Relaxed structures from a DFT study of the reaction SiH2(NHtBu)2 → SiH2(NHtBu)* + NHtBu* (dissociative adsorption) on bare Si(100), with buckled dimers (p(2×2))

They can include metastable forms, forms that only their symmetry keeps from distorting, and reference structures, such as a clean host or a free molecule. Many lattices were held, and may come from another functional. Learned potentials proposed many of the starting structures, and made any amorphous part.

A slab (8 C, 38 H, 2 N and 57 Si atoms), relaxed in r2SCAN+rVV10 with the first 32 atoms held:
105
Lattice="10.8715 0 0 0 10.8715 0 0 0 30" pbc="T T F"
H 0.814 0.798 6.007
H 6.227 0.815 6
H 1.92 1.904 6.007
H 7.338 1.927 6
H 3.515 3.532 6.007
H 8.969 3.509 6
H 4.622 4.638 6.007
H 10.08 4.62 6
H 6.25 6.233 6.007
H 0.791 6.251 6
H 7.356 7.339 6.007
H 1.903 7.362 6
H 3.533 8.945 6
H 8.951 8.968 6.007
H 4.644 10.056 6
H 10.057 10.074 6.007
Si 0 0 6.928
Si 5.436 0 6.928
Si 2.718 2.718 6.928
Si 8.154 2.718 6.928
Si 0 5.436 6.928
Si 5.436 5.436 6.928
Si 2.718 8.154 6.928
Si 8.154 8.154 6.928
Si 4.077 1.359 8.287
Si 9.513 1.359 8.287
Si 1.359 4.077 8.287
Si 6.795 4.077 8.287
Si 4.077 6.795 8.287
Si 9.513 6.795 8.287
Si 1.359 9.513 8.287
Si 6.795 9.513 8.287
Si 8.145 0.021 9.641
Si 5.483 2.682 9.636
Si 10.822 2.763 9.648
Si 2.712 5.44 9.648
Si 8.164 5.424 9.649
Si 0.042 8.108 9.634
Si 5.391 8.192 9.639
Si 2.724 10.863 9.64
Si 1.332 1.375 10.905
Si 4.116 4.06 10.913
Si 6.764 6.807 10.908
Si 9.529 9.491 10.888
Si 6.831 1.371 11.09
Si 9.491 4.099 11.113
Si 1.357 6.758 11.087
Si 4.051 9.528 11.082
Si 2.726 2.71 12.215
Si 8.164 8.146 12.198
Si 10.87 10.853 12.23
Si 5.467 5.409 12.263
Si 5.442 0.023 12.446
Si 8.148 2.749 12.549
Si 10.853 5.442 12.531
Si 2.698 8.134 12.467
Si 4.111 1.504 13.721
Si 1.388 3.931 13.747
Si 4.2 6.797 13.718
Si 9.424 6.935 13.749
Si 6.818 9.425 13.675
Si 1.201 9.46 13.746
Si 9.671 1.362 13.761
Si 6.665 4.131 13.85
Si 2.09 0.616 14.424
Si 3.449 4.737 14.488
Si 8.855 10.185 14.482
Si 7.526 6.091 14.914
Si 5.857 7.796 15.048
Si 0.557 2.178 15.128
Si 4.989 3.13 15.219
Si 10.398 8.578 15.189
H 9.625 4.395 15.599
H 10.555 5.756 16.276
C 9.99 4.851 16.525
H 7.611 3.488 16.843
N 7.931 6.183 16.819
H 4.403 6.678 16.785
H 8.52 7.033 16.772
H 10.675 4.137 16.987
H 2.729 4.664 17.147
H 2.243 6.365 17.384
C 8.853 5.145 17.483
N 4.893 6.246 17.56
C 8.054 3.884 17.762
Si 6.473 6.827 17.832
C 2.618 5.466 17.887
H 6.783 8.272 17.929
H 8.719 3.12 18.173
H 4.657 3.703 18.426
H 7.248 4.06 18.478
H 10.002 6.666 18.527
H 1.864 5.148 18.611
C 3.945 5.739 18.591
C 9.458 5.742 18.755
C 4.46 4.441 19.208
H 10.175 5.027 19.166
H 6.783 6.252 19.16
H 3.362 7.729 19.229
H 8.713 5.95 19.522
C 3.728 6.8 19.675
H 5.378 4.607 19.776
H 3.714 4.032 19.896
H 4.664 7.017 20.198
H 2.998 6.461 20.417

A slab (8 C, 38 H, 2 N and 57 Si atoms), relaxed in r2SCAN+rVV10 with the first 32 atoms held:
105
Lattice="10.8715 0 0 0 10.8715 0 0 0 30" pbc="T T F"
H 0.814 0.798 6.007
H 6.227 0.815 6
H 1.92 1.904 6.007
H 7.338 1.927 6
H 3.515 3.532 6.007
H 8.969 3.509 6
H 4.622 4.638 6.007
H 10.08 4.62 6
H 6.25 6.233 6.007
H 0.791 6.251 6
H 7.356 7.339 6.007
H 1.903 7.362 6
H 3.533 8.945 6
H 8.951 8.968 6.007
H 4.644 10.056 6
H 10.057 10.074 6.007
Si 0 0 6.928
Si 5.436 0 6.928
Si 2.718 2.718 6.928
Si 8.154 2.718 6.928
Si 0 5.436 6.928
Si 5.436 5.436 6.928
Si 2.718 8.154 6.928
Si 8.154 8.154 6.928
Si 4.077 1.359 8.287
Si 9.513 1.359 8.287
Si 1.359 4.077 8.287
Si 6.795 4.077 8.287
Si 4.077 6.795 8.287
Si 9.513 6.795 8.287
Si 1.359 9.513 8.287
Si 6.795 9.513 8.287
Si 8.146 0.02 9.642
Si 5.483 2.681 9.637
Si 10.822 2.763 9.648
Si 2.713 5.44 9.648
Si 8.163 5.425 9.65
Si 0.042 8.107 9.635
Si 5.391 8.192 9.639
Si 2.724 10.862 9.639
Si 1.334 1.376 10.903
Si 4.118 4.061 10.912
Si 6.763 6.809 10.91
Si 9.53 9.49 10.889
Si 6.832 1.37 11.091
Si 9.49 4.099 11.113
Si 1.358 6.756 11.087
Si 4.051 9.527 11.082
Si 2.727 2.712 12.214
Si 8.161 8.149 12.201
Si 0.001 10.854 12.226
Si 5.467 5.41 12.264
Si 5.444 0.018 12.447
Si 8.148 2.749 12.549
Si 10.851 5.441 12.531
Si 2.701 8.13 12.467
Si 4.113 1.502 13.716
Si 1.386 3.928 13.747
Si 4.202 6.795 13.724
Si 9.419 6.934 13.749
Si 6.809 9.417 13.686
Si 1.203 9.457 13.741
Si 9.67 1.357 13.757
Si 6.666 4.133 13.851
Si 2.094 0.611 14.42
Si 3.446 4.735 14.486
Si 8.848 10.183 14.481
Si 7.52 6.095 14.922
Si 0.56 2.169 15.123
Si 5.845 7.797 15.073
Si 4.989 3.128 15.214
Si 10.396 8.581 15.18
H 9.65 4.412 15.561
H 10.563 5.788 16.229
C 10.022 4.87 16.482
H 7.655 3.477 16.826
N 7.946 6.168 16.826
H 8.519 7.029 16.783
H 10.729 4.168 16.929
H 4.42 6.642 16.851
H 2.791 4.546 17.151
H 2.271 6.229 17.44
C 8.897 5.137 17.462
N 4.923 6.179 17.601
C 8.122 3.86 17.739
C 2.669 5.324 17.914
Si 6.499 6.763 17.878
H 6.784 8.21 17.99
H 8.81 3.096 18.111
H 4.766 3.599 18.368
H 7.341 4.011 18.486
H 10.04 6.664 18.502
H 1.929 4.968 18.635
C 3.995 5.606 18.618
C 9.515 5.73 18.729
H 10.252 5.023 19.118
C 4.551 4.299 19.18
H 6.831 6.163 19.188
H 3.34 7.545 19.346
H 8.781 5.917 19.512
C 3.756 6.616 19.746
H 5.464 4.47 19.754
H 3.819 3.842 19.852
H 4.693 6.852 20.26
H 3.058 6.215 20.487

A slab (8 C, 38 H, 2 N and 57 Si atoms), relaxed in r2SCAN+rVV10 with the first 32 atoms held:
105
Lattice="10.8715 0 0 0 10.8715 0 0 0 30" pbc="T T F"
H 0.814 0.798 6.007
H 6.227 0.815 6
H 1.92 1.904 6.007
H 7.338 1.927 6
H 3.515 3.532 6.007
H 8.969 3.509 6
H 4.622 4.638 6.007
H 10.08 4.62 6
H 6.25 6.233 6.007
H 0.791 6.251 6
H 7.356 7.339 6.007
H 1.903 7.362 6
H 3.533 8.945 6
H 8.951 8.968 6.007
H 4.644 10.056 6
H 10.057 10.074 6.007
Si 0 0 6.928
Si 5.436 0 6.928
Si 2.718 2.718 6.928
Si 8.154 2.718 6.928
Si 0 5.436 6.928
Si 5.436 5.436 6.928
Si 2.718 8.154 6.928
Si 8.154 8.154 6.928
Si 4.077 1.359 8.287
Si 9.513 1.359 8.287
Si 1.359 4.077 8.287
Si 6.795 4.077 8.287
Si 4.077 6.795 8.287
Si 9.513 6.795 8.287
Si 1.359 9.513 8.287
Si 6.795 9.513 8.287
Si 8.144 0.013 9.645
Si 5.479 2.68 9.64
Si 10.823 2.765 9.642
Si 2.711 5.442 9.646
Si 8.169 5.421 9.642
Si 0.036 8.112 9.641
Si 5.395 8.193 9.638
Si 2.726 10.864 9.641
Si 1.332 1.38 10.898
Si 4.107 4.059 10.915
Si 6.776 6.809 10.895
Si 9.52 9.486 10.91
Si 6.825 1.359 11.092
Si 9.493 4.095 11.107
Si 1.365 6.766 11.084
Si 4.059 9.53 11.085
Si 2.715 2.713 12.226
Si 5.477 5.41 12.234
Si 8.169 8.116 12.226
Si 10.869 10.865 12.224
Si 5.437 0.017 12.472
Si 8.146 2.733 12.529
Si 10.864 5.446 12.513
Si 2.702 8.15 12.472
Si 4.09 1.504 13.746
Si 4.17 6.75 13.696
Si 6.84 9.428 13.705
Si 1.213 9.495 13.743
Si 9.676 1.37 13.758
Si 1.352 3.924 13.752
Si 6.686 4.138 13.804
Si 9.446 6.893 13.768
Si 2.046 0.667 14.46
Si 3.415 4.696 14.493
Si 8.903 10.176 14.49
Si 5.956 7.633 14.936
Si 7.656 5.937 15.02
Si 0.487 2.243 15.192
Si 5.004 3.154 15.188
Si 10.428 8.565 15.164
H 8.601 3.273 15.985
H 10.459 5.077 16.245
H 4.268 10.113 16.624
N 7.849 5.759 16.735
H 1.641 10.444 16.96
C 8.394 3.404 17.054
Si 5.265 8.06 17.123
N 4.033 9.266 17.13
H 7.342 3.165 17.229
H 7.79 6.651 17.217
C 10.183 5.156 17.302
C 8.701 4.827 17.501
H 2.842 0.733 17.595
H 9.023 2.688 17.59
H 10.394 6.18 17.627
H 1.697 8.053 17.606
H 4.715 6.799 17.683
C 2.236 10.723 17.838
H 10.824 4.468 17.863
H 6.486 8.382 17.937
C 3.115 9.552 18.259
C 2.235 8.329 18.517
H 1.539 0.134 18.631
H 2.825 7.47 18.847
C 8.331 4.988 18.975
H 7.269 4.774 19.125
H 8.53 6.011 19.312
H 1.503 8.553 19.297
H 4.523 10.794 19.356
C 3.894 9.916 19.528
H 8.92 4.309 19.596
H 4.541 9.088 19.835
H 3.213 10.135 20.356

A slab (8 C, 38 H, 2 N and 57 Si atoms), relaxed in r2SCAN+rVV10 with the first 32 atoms held:
105
Lattice="10.8715 0 0 0 10.8715 0 0 0 30" pbc="T T F"
H 0.814 0.798 6.007
H 6.227 0.815 6
H 1.92 1.904 6.007
H 7.338 1.927 6
H 3.515 3.532 6.007
H 8.969 3.509 6
H 4.622 4.638 6.007
H 10.08 4.62 6
H 6.25 6.233 6.007
H 0.791 6.251 6
H 7.356 7.339 6.007
H 1.903 7.362 6
H 3.533 8.945 6
H 8.951 8.968 6.007
H 4.644 10.056 6
H 10.057 10.074 6.007
Si 0 0 6.928
Si 5.436 0 6.928
Si 2.718 2.718 6.928
Si 8.154 2.718 6.928
Si 0 5.436 6.928
Si 5.436 5.436 6.928
Si 2.718 8.154 6.928
Si 8.154 8.154 6.928
Si 4.077 1.359 8.287
Si 9.513 1.359 8.287
Si 1.359 4.077 8.287
Si 6.795 4.077 8.287
Si 4.077 6.795 8.287
Si 9.513 6.795 8.287
Si 1.359 9.513 8.287
Si 6.795 9.513 8.287
Si 8.147 0.011 9.647
Si 5.479 2.68 9.64
Si 10.823 2.765 9.642
Si 2.709 5.445 9.646
Si 8.17 5.42 9.643
Si 0.037 8.112 9.64
Si 5.395 8.193 9.637
Si 2.727 10.863 9.641
Si 1.334 1.382 10.897
Si 4.108 4.065 10.91
Si 6.779 6.811 10.895
Si 9.526 9.485 10.913
Si 6.826 1.359 11.09
Si 9.494 4.095 11.108
Si 1.361 6.766 11.087
Si 4.058 9.528 11.085
Si 2.716 2.721 12.22
Si 5.476 5.415 12.229
Si 8.175 8.113 12.226
Si 0.006 10.867 12.229
Si 5.437 0.017 12.468
Si 8.146 2.732 12.527
Si 10.86 5.445 12.52
Si 2.7 8.15 12.473
Si 4.084 1.506 13.731
Si 4.168 6.748 13.695
Si 6.843 9.426 13.696
Si 9.674 1.367 13.757
Si 1.35 3.919 13.756
Si 6.683 4.139 13.795
Si 9.44 6.892 13.782
Si 1.214 9.492 13.753
Si 2.049 0.662 14.469
Si 3.414 4.692 14.495
Si 8.902 10.174 14.493
Si 5.95 7.641 14.937
Si 7.639 5.935 15.027
Si 0.483 2.237 15.194
Si 5.009 3.149 15.176
Si 10.426 8.566 15.175
H 8.557 3.244 15.97
H 10.411 5.059 16.18
H 4.741 10.355 16.275
N 7.815 5.724 16.738
H 3.262 1.272 17.019
C 8.381 3.372 17.045
N 4.466 9.742 17.036
Si 5.281 8.225 17.096
H 7.334 3.131 17.248
C 10.165 5.136 17.246
H 7.696 6.592 17.249
H 2.071 10.867 17.399
C 8.691 4.798 17.483
H 9.028 2.659 17.563
H 10.379 6.161 17.564
H 4.394 7.154 17.621
C 2.91 0.577 17.792
H 10.825 4.45 17.786
H 5.571 1.174 17.988
H 6.491 8.217 17.988
C 4.044 10.523 18.221
H 2.547 1.183 18.627
C 5.215 0.481 18.757
H 2.723 8.945 18.904
C 8.36 4.958 18.966
H 6.046 10.703 19.049
H 7.307 4.728 19.15
H 8.555 5.984 19.297
C 3.541 9.559 19.29
H 4.914 1.069 19.63
H 8.977 4.287 19.57
H 4.338 8.895 19.642
H 3.178 10.12 20.155

A slab (8 C, 38 H, 2 N and 57 Si atoms), relaxed in r2SCAN+rVV10 with the first 32 atoms held:
105
Lattice="10.8715 0 0 0 10.8715 0 0 0 30" pbc="T T F"
H 0.814 0.797 6.007
H 6.227 0.815 6
H 1.92 1.904 6.007
H 7.338 1.927 6
H 3.515 3.532 6.007
H 8.969 3.509 6
H 4.622 4.638 6.007
H 10.08 4.62 6
H 6.25 6.233 6.007
H 0.791 6.251 6
H 7.356 7.339 6.007
H 1.903 7.362 6
H 3.533 8.945 6
H 8.951 8.968 6.007
H 4.644 10.056 6
H 10.057 10.074 6.007
Si 0 0 6.928
Si 5.436 0 6.928
Si 2.718 2.718 6.928
Si 8.154 2.718 6.928
Si 0 5.436 6.928
Si 5.436 5.436 6.928
Si 2.718 8.154 6.928
Si 8.154 8.154 6.928
Si 4.077 1.359 8.287
Si 9.513 1.359 8.287
Si 1.359 4.077 8.287
Si 6.795 4.077 8.287
Si 4.077 6.795 8.287
Si 9.513 6.795 8.287
Si 1.359 9.513 8.287
Si 6.795 9.513 8.287
Si 8.138 0.005 9.637
Si 5.475 2.678 9.63
Si 2.697 5.447 9.638
Si 8.188 5.413 9.641
Si 0.026 8.114 9.642
Si 5.402 8.196 9.641
Si 2.723 0 9.655
Si 10.843 2.756 9.653
Si 1.356 1.398 10.948
Si 4.073 4.038 10.886
Si 6.779 6.789 10.886
Si 9.5 9.48 10.918
Si 6.821 1.347 11.07
Si 9.524 4.1 11.112
Si 1.356 6.776 11.082
Si 4.065 9.533 11.091
Si 5.425 5.414 12.16
Si 8.143 8.102 12.247
Si 10.862 10.853 12.217
Si 2.722 2.752 12.296
Si 5.417 0.053 12.483
Si 8.148 2.722 12.474
Si 0.047 5.422 12.55
Si 2.717 8.139 12.461
Si 4.053 6.58 13.64
Si 9.676 1.388 13.733
Si 6.59 4.063 13.665
Si 1.236 9.521 13.706
Si 6.849 9.48 13.716
Si 4.152 1.583 13.808
Si 1.55 4.071 13.832
Si 9.526 6.938 13.778
Si 2.1 0.705 14.396
Si 8.929 10.203 14.498
Si 7.634 5.877 14.706
Si 5.913 7.562 14.681
Si 0.563 2.266 15.041
Si 3.236 5.027 15.227
Si 10.479 8.612 15.195
Si 4.985 3.283 15.257
H 4.069 9.54 15.431
H 8.606 3.222 15.69
H 10.24 5.171 15.994
H 2.985 8.282 16.08
C 3.649 9.111 16.346
H 6.683 4.853 16.642
H 4.859 6.709 16.6
N 5.524 7.519 16.606
N 7.52 5.477 16.65
H 6.188 10.168 16.703
C 8.498 3.221 16.778
H 3.048 9.888 16.827
H 7.526 2.78 17.019
H 8.129 8.037 17.005
C 9.983 5.234 17.055
H 9.3 2.597 17.178
C 8.623 4.624 17.343
C 4.739 8.658 17.298
H 10.042 6.286 17.356
Si 7.086 7.063 17.363
H 10.749 4.676 17.598
C 5.695 9.801 17.608
H 5.128 10.634 18.032
H 3.457 7.239 18.315
H 6.459 9.519 18.342
C 4.105 8.086 18.563
C 8.357 4.583 18.846
H 6.879 6.951 18.818
H 3.488 8.859 19.028
H 7.323 4.296 19.062
H 9.015 3.83 19.286
H 8.573 5.535 19.336
H 4.85 7.764 19.293

A slab (8 C, 38 H, 2 N and 57 Si atoms), relaxed in r2SCAN+rVV10 with the first 32 atoms held:
105
Lattice="10.8715 0 0 0 10.8715 0 0 0 30" pbc="T T F"
H 0.814 0.797 6.007
H 6.227 0.815 6
H 1.92 1.904 6.007
H 7.338 1.927 6
H 3.515 3.532 6.007
H 8.969 3.509 6
H 4.622 4.638 6.007
H 10.08 4.62 6
H 6.25 6.233 6.007
H 0.791 6.251 6
H 7.356 7.339 6.007
H 1.903 7.362 6
H 3.533 8.945 6
H 8.951 8.968 6.007
H 4.644 10.056 6
H 10.057 10.074 6.007
Si 0 0 6.928
Si 5.436 0 6.928
Si 2.718 2.718 6.928
Si 8.154 2.718 6.928
Si 0 5.436 6.928
Si 5.436 5.436 6.928
Si 2.718 8.154 6.928
Si 8.154 8.154 6.928
Si 4.077 1.359 8.287
Si 9.513 1.359 8.287
Si 1.359 4.077 8.287
Si 6.795 4.077 8.287
Si 4.077 6.795 8.287
Si 9.513 6.795 8.287
Si 1.359 9.513 8.287
Si 6.795 9.513 8.287
Si 8.132 0.022 9.633
Si 5.474 2.68 9.634
Si 2.712 5.443 9.643
Si 8.187 5.413 9.64
Si 0.027 8.115 9.638
Si 5.395 8.192 9.642
Si 2.718 0 9.656
Si 10.836 2.754 9.653
Si 4.093 4.043 10.91
Si 6.773 6.782 10.883
Si 9.502 9.502 10.895
Si 1.346 1.395 10.951
Si 6.816 1.356 11.084
Si 9.516 4.097 11.114
Si 1.363 6.775 11.073
Si 4.054 9.53 11.09
Si 5.463 5.4 12.209
Si 8.132 8.134 12.194
Si 10.855 10.849 12.234
Si 2.71 2.755 12.285
Si 5.402 0.049 12.476
Si 8.14 2.734 12.503
Si 0.054 5.42 12.525
Si 2.709 8.134 12.468
Si 4.059 6.579 13.64
Si 9.664 1.395 13.748
Si 9.515 6.959 13.677
Si 1.218 9.501 13.734
Si 6.832 9.471 13.697
Si 4.117 1.568 13.787
Si 1.54 4.062 13.833
Si 6.611 4.055 13.775
Si 2.075 0.693 14.401
Si 8.895 10.215 14.489
Si 7.678 5.93 14.71
Si 5.926 7.543 14.693
Si 0.547 2.263 15.064
Si 3.235 5.019 15.223
Si 10.412 8.59 15.182
Si 4.954 3.228 15.278
H 4.213 9.602 15.43
H 10.419 5.114 15.75
H 8.543 3.391 15.885
H 2.986 8.521 16.134
H 4.571 6.801 16.427
C 3.767 9.254 16.366
N 5.409 7.432 16.592
N 8.034 6.032 16.657
H 8.615 6.89 16.662
H 6.389 10.01 16.651
C 10.357 5.191 16.839
H 3.296 10.118 16.844
C 8.437 3.572 16.957
H 10.727 6.178 17.132
H 7.387 3.419 17.223
H 0.151 4.428 17.247
C 8.944 4.951 17.335
C 4.812 8.669 17.302
H 9.049 2.824 17.468
Si 6.514 6.389 17.554
C 5.91 9.684 17.579
H 5.82 5.116 17.802
H 5.465 10.567 18.045
H 6.677 9.296 18.255
H 3.389 7.415 18.352
C 4.126 8.192 18.58
H 6.888 7.133 18.765
C 8.907 5.138 18.851
H 3.6 9.033 19.038
H 9.196 6.152 19.14
H 9.626 4.445 19.294
H 7.928 4.904 19.283
H 4.835 7.808 19.319

A slab (8 C, 38 H, 2 N and 57 Si atoms), relaxed in r2SCAN+rVV10 with the first 32 atoms held:
105
Lattice="10.8715 0 0 0 10.8715 0 0 0 30" pbc="T T F"
H 0.814 0.797 6.007
H 6.227 0.815 6
H 1.92 1.904 6.007
H 7.338 1.927 6
H 3.515 3.532 6.007
H 8.969 3.509 6
H 4.622 4.638 6.007
H 10.08 4.62 6
H 6.25 6.233 6.007
H 0.791 6.251 6
H 7.356 7.339 6.007
H 1.903 7.362 6
H 3.533 8.945 6
H 8.951 8.968 6.007
H 4.644 10.056 6
H 10.057 10.074 6.007
Si 0 0 6.928
Si 5.436 0 6.928
Si 2.718 2.718 6.928
Si 8.154 2.718 6.928
Si 0 5.436 6.928
Si 5.436 5.436 6.928
Si 2.718 8.154 6.928
Si 8.154 8.154 6.928
Si 4.077 1.359 8.287
Si 9.513 1.359 8.287
Si 1.359 4.077 8.287
Si 6.795 4.077 8.287
Si 4.077 6.795 8.287
Si 9.513 6.795 8.287
Si 1.359 9.513 8.287
Si 6.795 9.513 8.287
Si 8.137 0.005 9.637
Si 5.474 2.678 9.63
Si 2.697 5.446 9.639
Si 8.187 5.415 9.642
Si 0.026 8.113 9.642
Si 5.4 8.198 9.642
Si 2.723 0.001 9.656
Si 10.842 2.758 9.653
Si 1.355 1.4 10.948
Si 4.072 4.036 10.887
Si 6.777 6.79 10.886
Si 9.5 9.48 10.917
Si 6.82 1.347 11.072
Si 9.523 4.102 11.114
Si 1.356 6.776 11.084
Si 4.064 9.535 11.094
Si 5.424 5.413 12.159
Si 8.143 8.102 12.247
Si 10.862 10.854 12.216
Si 2.721 2.751 12.3
Si 5.416 0.055 12.487
Si 8.149 2.722 12.475
Si 2.714 8.14 12.463
Si 0.047 5.423 12.553
Si 4.052 6.578 13.64
Si 9.677 1.388 13.733
Si 6.59 4.063 13.665
Si 1.233 9.524 13.709
Si 6.847 9.479 13.718
Si 4.153 1.586 13.816
Si 1.549 4.069 13.837
Si 9.526 6.941 13.78
Si 2.1 0.708 14.405
Si 8.924 10.206 14.505
Si 7.635 5.877 14.707
Si 5.911 7.559 14.681
Si 0.56 2.266 15.05
Si 3.237 5.026 15.23
Si 10.476 8.615 15.198
Si 4.991 3.285 15.264
H 4.022 9.507 15.434
H 8.618 3.249 15.673
H 10.243 5.2 16.027
H 2.967 8.226 16.087
C 3.615 9.069 16.35
H 6.677 4.857 16.64
H 4.86 6.695 16.594
N 5.519 7.511 16.603
N 7.516 5.48 16.65
H 6.117 10.19 16.685
C 8.498 3.228 16.759
H 3 9.832 16.836
H 7.524 2.782 16.982
H 8.121 8.045 16.993
C 9.974 5.241 17.086
H 9.297 2.599 17.158
C 8.612 4.623 17.347
C 4.719 8.639 17.297
H 10.026 6.286 17.409
Si 7.084 7.068 17.359
H 10.736 4.675 17.627
C 5.655 9.8 17.597
H 5.08 10.612 18.047
H 3.481 7.19 18.326
H 6.445 9.527 18.308
C 4.106 8.057 18.567
C 8.325 4.56 18.845
H 6.886 6.961 18.816
H 7.288 4.272 19.043
H 3.468 8.813 19.03
H 8.974 3.798 19.283
H 4.862 7.761 19.297
H 8.536 5.504 19.353

A slab (8 C, 38 H, 2 N and 57 Si atoms), relaxed in r2SCAN+rVV10 with the first 32 atoms held:
105
Lattice="10.8715 0 0 0 10.8715 0 0 0 30" pbc="T T F"
H 0.814 0.798 6.007
H 6.227 0.815 6
H 1.92 1.904 6.007
H 7.338 1.927 6
H 3.515 3.532 6.007
H 8.969 3.509 6
H 4.622 4.638 6.007
H 10.08 4.62 6
H 6.25 6.233 6.007
H 0.791 6.251 6
H 7.356 7.339 6.007
H 1.903 7.362 6
H 3.533 8.945 6
H 8.951 8.968 6.007
H 4.644 10.056 6
H 10.057 10.074 6.007
Si 0 0 6.928
Si 5.436 0 6.928
Si 2.718 2.718 6.928
Si 8.154 2.718 6.928
Si 0 5.436 6.928
Si 5.436 5.436 6.928
Si 2.718 8.154 6.928
Si 8.154 8.154 6.928
Si 4.077 1.359 8.287
Si 9.513 1.359 8.287
Si 1.359 4.077 8.287
Si 6.795 4.077 8.287
Si 4.077 6.795 8.287
Si 9.513 6.795 8.287
Si 1.359 9.513 8.287
Si 6.795 9.513 8.287
Si 8.146 0.012 9.639
Si 5.48 2.68 9.638
Si 10.826 2.764 9.638
Si 2.711 5.446 9.647
Si 8.164 5.428 9.647
Si 0.051 8.106 9.645
Si 5.391 8.19 9.638
Si 2.726 10.857 9.643
Si 1.343 1.39 10.895
Si 4.109 4.063 10.909
Si 6.762 6.807 10.908
Si 9.539 9.495 10.896
Si 6.819 1.346 11.084
Si 9.504 4.106 11.097
Si 1.381 6.769 11.109
Si 4.044 9.509 11.088
Si 0 0.013 12.221
Si 2.709 2.736 12.213
Si 8.147 8.161 12.207
Si 5.423 5.451 12.257
Si 8.157 2.734 12.489
Si 0.015 5.426 12.528
Si 2.727 8.126 12.532
Si 5.426 10.864 12.451
Si 9.668 1.397 13.745
Si 4.056 1.465 13.691
Si 9.481 6.937 13.739
Si 6.772 9.38 13.71
Si 1.195 9.497 13.747
Si 1.434 3.939 13.769
Si 6.65 4.064 13.762
Si 4.221 6.748 13.811
Si 8.804 10.233 14.431
Si 2.018 0.672 14.459
Si 7.426 6.132 14.495
Si 3.326 4.832 14.895
Si 4.985 3.09 15.126
Si 10.339 8.659 15.146
Si 0.479 2.265 15.183
Si 5.888 7.754 15.202
H 0.712 5.94 15.646
H 2.552 7.634 16.085
H 5.699 5.242 16.662
C 0.66 5.736 16.719
N 3.028 5.019 16.817
H 0.344 4.697 16.859
H 2.632 4.09 17.018
H 10.769 6.397 17.137
C 2.463 7.427 17.155
C 1.991 6.005 17.4
H 3.429 7.628 17.624
H 1.724 8.124 17.56
Si 4.677 4.926 17.679
H 4.939 2.667 17.923
N 4.749 3.452 18.54
H 4.688 6.031 18.659
C 1.827 5.72 18.893
H 1.575 4.669 19.066
H 7.367 3.157 19.218
H 1.004 6.33 19.274
H 5.811 1.17 19.446
H 2.719 5.964 19.468
H 6.843 4.764 19.751
C 5.306 3.233 19.896
C 6.767 3.691 19.96
H 4.187 1.391 20.123
C 5.223 1.734 20.176
H 4.518 5.067 20.768
H 7.198 3.51 20.949
H 3.43 3.671 20.888
C 4.474 3.988 20.931
H 5.614 1.509 21.171
H 4.857 3.789 21.936

A slab (8 C, 38 H, 2 N and 57 Si atoms), relaxed in r2SCAN+rVV10 with the first 32 atoms held:
105
Lattice="10.8715 0 0 0 10.8715 0 0 0 30" pbc="T T F"
H 0.814 0.797 6.007
H 6.227 0.815 6
H 1.92 1.904 6.007
H 7.338 1.927 6
H 3.515 3.532 6.007
H 8.969 3.509 6
H 4.622 4.638 6.007
H 10.08 4.62 6
H 6.25 6.233 6.007
H 0.791 6.251 6
H 7.356 7.339 6.007
H 1.903 7.362 6
H 3.533 8.945 6
H 8.951 8.968 6.007
H 4.644 10.056 6
H 10.057 10.074 6.007
Si 0 0 6.928
Si 5.436 0 6.928
Si 2.718 2.718 6.928
Si 8.154 2.718 6.928
Si 0 5.436 6.928
Si 5.436 5.436 6.928
Si 2.718 8.154 6.928
Si 8.154 8.154 6.928
Si 4.077 1.359 8.287
Si 9.513 1.359 8.287
Si 1.359 4.077 8.287
Si 6.795 4.077 8.287
Si 4.077 6.795 8.287
Si 9.513 6.795 8.287
Si 1.359 9.513 8.287
Si 6.795 9.513 8.287
Si 8.145 0.009 9.646
Si 5.478 2.677 9.635
Si 10.835 2.757 9.647
Si 8.166 5.421 9.642
Si 2.701 5.453 9.64
Si 0.047 8.109 9.638
Si 5.395 8.19 9.647
Si 2.727 10.861 9.645
Si 1.346 1.377 10.918
Si 4.089 4.057 10.886
Si 6.77 6.793 10.91
Si 9.541 9.489 10.899
Si 6.811 1.347 11.089
Si 9.499 4.1 11.094
Si 1.376 6.782 11.1
Si 4.052 9.528 11.092
Si 2.705 2.749 12.223
Si 5.4 5.437 12.223
Si 8.158 8.141 12.211
Si 10.868 10.869 12.241
Si 5.428 0.009 12.484
Si 8.152 2.723 12.493
Si 0.005 5.433 12.507
Si 2.717 8.159 12.512
Si 4.024 1.478 13.735
Si 1.412 3.968 13.745
Si 6.66 4.104 13.737
Si 4.186 6.747 13.738
Si 6.814 9.385 13.709
Si 9.661 1.382 13.763
Si 9.526 6.948 13.756
Si 1.202 9.504 13.782
Si 1.96 0.708 14.499
Si 7.461 6.164 14.457
Si 8.865 10.189 14.464
Si 3.151 5.007 14.951
Si 4.826 3.294 15.053
Si 5.883 7.722 15.107
Si 0.439 2.326 15.189
Si 10.405 8.604 15.218
H 6.655 1.085 15.516
H 5.357 0.272 16.419
C 6.293 0.831 16.52
H 7.823 3.098 16.493
N 5.089 2.945 16.718
H 1.011 6.245 16.852
H 7.036 0.173 16.983
H 4.276 7.125 17.016
H 3.294 9.51 16.963
Si 2.397 5.721 17.059
H 1.662 8.903 17.309
C 6.103 2.087 17.359
H 4.741 3.655 17.353
C 7.437 2.831 17.483
N 3.505 6.901 17.641
C 2.613 9.2 17.764
H 8.192 2.214 17.98
H 2.256 4.564 17.99
H 7.311 3.754 18.058
H 5.252 8.784 18.387
H 2.427 10.063 18.413
C 3.226 8.03 18.546
H 4.631 1.168 18.655
C 5.581 1.703 18.743
H 1.31 7.239 19.208
C 4.55 8.474 19.168
H 6.298 1.062 19.262
H 5.42 2.595 19.356
C 2.264 7.566 19.635
H 5.006 7.654 19.729
H 4.397 9.321 19.844
H 2.697 6.735 20.199
H 2.052 8.384 20.327
